Simulation summary

beta-trisilicon tetranitride, Zn_Si, M_tot = 1 μ_B at q = +1, M_tot = 2 μ_B at q = 0 | r2SCAN meta-GGA (remark: the spin is unsure; a lower electronic state was found; one vibration describes it poorly; one charge would lose its carrier to a band; from an extrapolated curve; such values missed their lab check) | SHR in charge state +1, from the geometry of charge state 0: 68
quartz (silicon(IV) oxide) in P3221, Pd_Si, total magnetic moment 1 μB for q = -1 and 0 μB for q = -2, metastable configuration at q = -2 | HISS (remark: a lower electronic state was found; one vibration describes it poorly; a lower state was found; such values missed their lab check) | SHR in charge state -1, from the geometry of charge state -2: 73 | effective phonon frequency ħΩ for charge state -1 in the -1/-2 configuration coordinate diagram: 13 meV | SHR in charge state -2, from the geometry of charge state -1: 54 | effective phonon frequency ħΩ for charge state -2 in the -1/-2 configuration coordinate diagram: 21 meV | emission FWHM at 0 K for electron capture in charge state -1: 0.49 eV | photoluminescence linewidth at 0 K for recombination of a valence-band hole with the defect in charge state -2: 0.54 eV
monoclinic HfO2 in P21/c, Si on Hf's site, net spin 0 μB at charge 0 and 1 μB at charge -1, in a metastable form at charge 0 | HSE06 hybrid DFT (remark: one vibration describes it poorly; such values missed their lab check) | SHR in charge state 0, from the geometry of charge state -1: 48 | effective phonon frequency ħΩ for charge state 0 in the 0/-1 configuration coordinate diagram: 41 meV | effective phonon frequency ħΩ for charge state -1 in the 0/-1 configuration coordinate diagram: 30 meV
monoclinic indium gallium zinc oxide in P2/m, Se_O, no cation disorder, O site with first shell of 2 Ga + 2 Zn at mean distance 2.03 Å, net spin moment 0 μB in charge state +2 and 1 μB in charge state +1 | HISS (remark: one charge is never the lowest (negative U); one vibration describes it poorly; such values missed their lab check) | SHR in charge state +2, from the geometry of charge state +1: 58 | effective phonon frequency ħΩ for charge state +2 in the +2/+1 configuration coordinate diagram: 36 meV | effective phonon frequency ħΩ for charge state +1 in the +2/+1 configuration coordinate diagram: 21 meV
elemental silicon-I, Au_i, M_tot = 0 μ_B at q = +1, M_tot = 1 μ_B at q = 0 | HISS (remark: one charge is never the lowest (negative U); one vibration describes it poorly; from an extrapolated curve; such values missed their lab check) | SHR in charge state 0, from the geometry of charge state +1: 21
4H-carborundum, Rh_i, total magnetic moment 2 μB for q = +1 and 1 μB for q = 0, metastable configuration at q = 0 | r2SCAN meta-GGA (remark: the spin is unsure; one vibration describes it poorly; such values missed their lab check) | SHR in charge state +1, from the geometry of charge state 0: 22 | effective phonon frequency ħΩ for charge state +1 in the +1/0 configuration coordinate diagram: 25 meV | SHR in charge state 0, from the geometry of charge state +1: 54 | effective phonon frequency ħΩ for charge state 0 in the +1/0 configuration coordinate diagram: 22 meV
rock-salt magnesium monoxide, P_O, M_tot = 0 μ_B at q = +5, M_tot = 1 μ_B at q = +4 | r2SCAN meta-GGA (remark: it has rearranged away from the named sites; one charge is never the lowest (negative U); an unsure charge correction; one vibration describes it poorly; such values missed their lab check) | SHR in charge state +5, from the geometry of charge state +4: 45 | effective phonon frequency ħΩ for charge state +5 in the +5/+4 configuration coordinate diagram: 60 meV | SHR in charge state +4, from the geometry of charge state +5: 66 | effective phonon frequency ħΩ for charge state +4 in the +5/+4 configuration coordinate diagram: 28 meV
wurtzite aluminium nitride, Ge_Al, M_tot = 1 μ_B at q = 0, M_tot = 0 μ_B at q = -1 | HISS (remark: one charge is never the lowest (negative U); one vibration describes it poorly; such values missed their lab check) | SHR in charge state 0, from the geometry of charge state -1: 32 | effective phonon frequency ħΩ for charge state 0 in the 0/-1 configuration coordinate diagram: 42 meV | SHR in charge state -1, from the geometry of charge state 0: 34 | effective phonon frequency ħΩ for charge state -1 in the 0/-1 configuration coordinate diagram: 57 meV | photoluminescence linewidth at 0 K for recombination of a valence-band hole with the defect in charge state -1: 0.52 eV
zinc-blende SiGe in F-43m, Nb on Si's site, an ordered alloy, net spin 0 μB at charge +1 and 1 μB at charge 0 | r2SCAN meta-GGA (remark: one vibration describes it poorly; one charge would lose its carrier to a band; such values missed their lab check) | SHR in charge state +1, from the geometry of charge state 0: 11 | effective phonon frequency ħΩ for charge state +1 in the +1/0 configuration coordinate diagram: 14 meV | SHR in charge state 0, from the geometry of charge state +1: 33 | effective phonon frequency ħΩ for charge state 0 in the +1/0 configuration coordinate diagram: 12 meV | emission FWHM at 0 K for electron capture in charge state +1: 0.03 eV
wurtzite GaN in P63mc, vacancy of N next to interstitial H, net spin 0 μB at charge +2 and 1 μB at charge +1 | r2SCAN meta-GGA (remark: one charge is never the lowest (negative U); one vibration describes it poorly; such values missed their lab check) | SHR in charge state +2, from the geometry of charge state +1: 33 | effective phonon frequency ħΩ for charge state +2 in the +2/+1 configuration coordinate diagram: 33 meV | effective phonon frequency ħΩ for charge state +1 in the +2/+1 configuration coordinate diagram: 40 meV | photoluminescence linewidth at 0 K for recombination of a valence-band hole with the defect in charge state +1: 0.46 eV
beta-gallium sesquioxide, V_O, O site with 3 Ga ligands, mean bond length 1.91 Å, net spin moment 0 μB when the charge is +2 and 1 μB when it is +1, metastable geometry at charge +2 | HSE06 hybrid DFT (remark: one charge is never the lowest (negative U); one vibration describes it poorly; from an extrapolated curve; such values missed their lab check) | SHR in charge state +1, from the geometry of charge state +2: 92
monoclinic zirconium(IV) oxide, V_Zr, M_tot = 0 μ_B at q = 0, M_tot = 1 μ_B at q = -1 | HISS (remark: a lower electronic state was found; one vibration describes it poorly; from an extrapolated curve; such values missed their lab check) | SHR in charge state -1, from the geometry of charge state 0: 140
ZB indium monophosphide, V_P, M_tot = 1 μ_B at q = +2, M_tot = 0 μ_B at q = +1 | r2SCAN meta-GGA (remark: one charge is never the lowest (negative U); one vibration describes it poorly; one charge would lose its carrier to a band; from an extrapolated curve; such values missed their lab check) | SHR in charge state +2, from the geometry of charge state +1: 82
bixbyite diindium trioxide, V_In, In site with 6 O ligands, mean bond length 2.19 Å, net spin moment 0 μB when the charge is -1 and 1 μB when it is -2, metastable geometry at charge -1 | HISS (remark: one charge is never the lowest (negative U); a lower electronic state was found; one vibration describes it poorly; such values missed their lab check) | SHR in charge state -1, from the geometry of charge state -2: 35 | effective phonon frequency ħΩ for charge state -1 in the -1/-2 configuration coordinate diagram: 106 meV | effective phonon frequency ħΩ for charge state -2 in the -1/-2 configuration coordinate diagram: 40 meV